| formula | system | theory | remark | result |
|---|---|---|---|---|
| dimerized Si(100) (2×1) with a monolayer of H, one on each dimer atom | surface Si atom (bonded to 3 Si, and to Sn of the adsorbate; level with the adsorbate-free surface's top heavy atom) beside the adsorbed product of the step Si-H* + Sn(NMe2)4 → Si-Sn(NMe2)3* + HNMe2, θ = 0.85 nm⁻² | r2SCAN ΔSCF on r2SCAN+rVV10 geometries | its lab check passed, but had no case like this; the product may have lower forms | core-level Si 2p3/2 binding energy (from the vacuum level of the adsorbate-free surface, calibrated to one measured line) 103.99 eV; core-level Si 2p3/2 binding-energy shift (relative to the substrate's own line) 0.14 eV; initial-state part of the Si 2p3/2 shift (relative to the substrate's own line) 0.14 eV; final-state (screening) part of the Si 2p3/2 shift (relative to the substrate's own line) 0.00 eV |
| bare CoSi2(111), ending in a Si-Co-Si trilayer | surface Si atom (bonded to 3 Co and 2 Si, and to C of the adsorbate; level with the adsorbate-free surface's top heavy atom; one of 2 alike) beside reacted hexafluorobutadiene (split into C4F5 (on Co and Si) and F (on Si)), coverage 0.91 per nm² | r2SCAN ΔSCF on r2SCAN+rVV10 geometries | its lab check passed, but had no case like this; other products may be lower | core-level Si 2p3/2 binding energy (from the Fermi level, calibrated to one measured line) 98.99 eV; core-level Si 2p3/2 binding-energy shift (relative to the substrate's own line) -0.40 eV; initial-state part of the Si 2p3/2 shift (relative to the substrate's own line) -0.41 eV; final-state (screening) part of the Si 2p3/2 shift (relative to the substrate's own line) 0.01 eV |
| α-cristobalite SiO2(101) with 4.9 single silanols per nm² | Si atom (bonded to 2 F, and to O of the surface) of intact adsorbed SiF2, coverage 0.61 per nm² | r2SCAN ΔSCF on r2SCAN+rVV10 geometries | its lab check passed, but had no case like this; at best metastable, as a reacted form is lower | core-level Si 2p3/2 binding energy (from the vacuum level of the adsorbate-free surface, calibrated to one measured line) 108.44 eV; core-level Si 2p3/2 binding-energy shift (relative to the substrate's own line) -0.20 eV; initial-state part of the Si 2p3/2 shift (relative to the substrate's own line) -0.70 eV; final-state (screening) part of the Si 2p3/2 shift (relative to the substrate's own line) 0.50 eV |
| Al(111) (clean surface) | Si atom (in ClH2Si; bonded to 2 H and Cl, and to Al of the surface) of reacted SiH2Cl2 (split into ClH2Si (on Al) and Cl (on Al)), θ = 0.91 nm⁻² | RPBE ΔSCF on r2SCAN+rVV10 geometries | its lab check passed, but had no case like this; other products may be lower | core-level Si 2p3/2 binding energy (from the Fermi level, calibrated to one measured line) 100.33 eV |
| hydroxylated monoclinic HfO2 (-111) facet with 2.3 terminal OH and 2.3 μ-OH groups per nm² | Si atom (bonded to H and 3 C) of intact adsorbed SiHMe3, θ = 0.76 nm⁻² | r2SCAN ΔSCF on r2SCAN+rVV10 geometries | its lab check passed, but had no case like this | core-level Si 2p3/2 binding energy (from the vacuum level of the adsorbate-free surface, calibrated to one measured line) 105.78 eV |
| bare NiSi(010), in the setting Pnma, whose b is the shortest axis | surface Si atom (bonded to 4 Ni and Si, and to O of the adsorbate; 0.1 Å above the adsorbate-free surface's top heavy atom) beside intact adsorbed CO2, coverage 0.89 per nm² | RPBE ΔSCF on r2SCAN+rVV10 geometries | its lab check passed, but had no case like this; the thin slab distorts; the surface is metastable, as it has a lower form | core-level Si 2p3/2 binding energy (from the Fermi level, calibrated to one measured line) 99.96 eV; core-level Si 2p3/2 binding-energy shift (relative to the substrate's own line) 0.28 eV |
| bare (001) surface of C54-TiSi2 | surface Si atom (bonded to 2 Si and 4 Ti, and to C of the adsorbate; level with the adsorbate-free surface's top heavy atom) beside intact adsorbed pyridine, θ = 0.64 nm⁻² | PBEsol ΔSCF on r2SCAN+rVV10 geometries | its lab check passed, but had no case like this; the thin slab distorts; the surface is metastable, as it has a lower form | core-level Si 2p3/2 binding energy (from the Fermi level, calibrated to one measured line) 99.43 eV; core-level Si 2p3/2 binding-energy shift (relative to the substrate's own line) 0.28 eV |
| bare Si0.5Ge0.5(100), with buckled dimers (p(2×2)) | surface Si atom (bonded to 2 Si and Ge, and to N of the adsorbate; 0.6 Å below the adsorbate-free surface's top heavy atom) beside reacted SiMe2(NMe2)2 (split into C4H12NSi (on Ge and Si) and C2H6N (on Si)), coverage 0.82 per nm² | r2SCAN ΔSCF on r2SCAN+rVV10 geometries | its lab check passed, but had no case like this; one random arrangement of the alloy; other products may be lower | core-level Si 2p3/2 binding energy (from the vacuum level of the adsorbate-free surface, calibrated to one measured line) 104.74 eV; core-level Si 2p3/2 binding-energy shift (relative to the substrate's own line) 0.53 eV; initial-state part of the Si 2p3/2 shift (relative to the substrate's own line) 0.37 eV; final-state (screening) part of the Si 2p3/2 shift (relative to the substrate's own line) 0.16 eV |
| amorphous Si3N4 with 4.3 NH2 and 4.3 NH per nm² | surface Si atom (bonded to 3 N, and to O of the adsorbate; 2.2 Å below the adsorbate-free surface's top heavy atom) beside reacted MeCHO (inserted into a surface Si-N bond), coverage 0.86 per nm² | PBEsol ΔSCF on r2SCAN+rVV10 geometries | its lab check passed, but had no case like this; one small patch, and a learned potential made the glass; the surface is metastable, as it has a lower form; other products may be lower | core-level Si 2p3/2 binding energy (from the vacuum level of the adsorbate-free surface, calibrated to one measured line) 105.11 eV; core-level Si 2p3/2 binding-energy shift (relative to the substrate's own line) 0.00 eV |
| O-covered Ir(111) (0.25 ML, fcc sites, 2×2) | Si atom (bonded to N and 3 C) of intact adsorbed SiMe3(NMe2), θ = 0.98 nm⁻² | PBEsol ΔSCF on r2SCAN+rVV10 geometries | its lab check passed, but had no case like this; at best metastable, as a reacted form is lower; the hole is probably overscreened in this small cell | core-level Si 2p3/2 binding energy (from the Fermi level, calibrated to one measured line) 100.40 eV |
| clean AlN(10-10) surface | Si atom (bonded to 2 N and 2 C) of intact adsorbed SiMe2(NMe2)2, θ = 1.08 nm⁻² | HSE06 ΔSCF on r2SCAN+rVV10 geometries | its lab check passed, but had no case like this; at best metastable, as a reacted form is lower | core-level Si 2p3/2 binding energy (from the vacuum level of the adsorbate-free surface, calibrated to one measured line) 107.57 eV |
| Co(0001) (clean surface) | Si atom (in H5NSi3; bonded to H and N, and to 3 Co of the surface) of reacted trisilylamine (split into H8NSi3 (on Co) and H (on Co)), θ = 1.19 nm⁻² | PBEsol ΔSCF on r2SCAN+rVV10 geometries | its lab check passed, but had no case like this; other products may be lower | core-level Si 2p3/2 binding energy (from the Fermi level, calibrated to one measured line) 100.39 eV |